Simulation summary

- GeSi₅ in P2/m, monoclinic, at 2 GPa: DFT (PBEsol) a 6.649 angstrom, b lattice parameter 3.844 angstrom, unit-cell edge length c 9.401 angstrom, mass density 2.945 g/cm3, average nearest-neighbor distance 2.341 angstrom, shortest center-to-vertex distance in the Ge coordination polyhedron 2.368 angstrom
- NaPt3Al in P6/mmm: DFT (PBEsol) (remark: doubtful: it includes the strain energy of another functional's geometry) enthalpy of formation -0.50 eV atom⁻¹
- ordered Hf₀.₂₅Zr₀.₇₅O₂ in Pm, monoclinic, -2.4% biaxial strain in the (001) plane: HSE06@PBE calculated min. direct gap 6.286 eV
- GeSiO4 in P21212: PET-OMAD-S (machine-learned potential) volume 8.5 Å^3/atom
- PbHgSSe in Pmm2: PET-OMat-S (machine-learned potential) minimum optical phonon frequency ω_min at the Γ point (imaginary modes negative) 23.40 cm^-1
- GaB3N3As in Pmm2: PBE+D3(BJ) (remark: doubtful) directionally averaged hole effective mass (harmonic mean) 0.394 m₀
- HfNbO₄ in C2/m, monoclinic: DFT (PBE) volume 13.5 Å^3/atom
- Ti₂P in P6̄2m, hexagonal: RPBE enthalpy of formation -1.05 eV atom⁻¹
- ZrSnSe2Te2, sheet, -1.5% biaxial strain in its plane: DFT (PBEsol) average nearest-neighbor distance 2.729 angstrom, distance between the outermost atomic planes 3.484 angstrom, shortest center-to-vertex distance in the Sn coordination polyhedron 2.740 angstrom, largest Sn–ligand distance in the first coordination shell 2.943 angstrom
- SrCaBi in I4/mmm: SevenNet-0 (machine-learned potential) minimum optical phonon frequency ω_min at the Γ point (imaginary modes negative) 34.78 cm^-1
- ordered ZnSe₀.₅S₀.₂₅Te₀.₂₅ in Pm, monoclinic, -0.75% biaxial strain in the (010) plane: DFT (PBEsol) electron effective mass m* 0.11 m₀
- TaMoN₂ in P3m1, trigonal: PET-OMAD-S (machine-learned potential) minimum optical phonon frequency ω_min at the Γ point (imaginary modes negative) 52.59 cm^-1